KAu3S2 [C2/m, no. 12], -2.25% biaxial strain in the (001) plane, other dimensions held / PBE / average nearest-neighbor distance: 2.468 Å / shortest K–neighbor distance in the first coordination shell: 3.182 Å / first-shell K bond distance (max.): 3.542 Å